compound & space group & theory & remark & ΔH$_{mix}$ relative to SiGe (F$\bar{4}$3m) and SiC (F$\bar{4}$3m) [meV/atom] \\
\hline
Si$_{2}$GeC & P$\bar{4}$m2, no. 115 & GFN1-xTB (tight binding) & doubtful: the cell and its end members may not have kept one structure & 196.1 \\
Si$_{4}$GeC$_{3}$ & P$\bar{4}$3m, no. 215 & optB88-vdW & - & 419.2 \\